Computed values

Calculations on MoAsI in R3m (uniaxial [11̄00] strain of -1%) with PBE+D3(BJ) yield an atomic volume of 21.1 Å3/atom.
With rVV10, we obtain for Si2C3 in R-3m an atomic volume of 10.2 Å3/atom.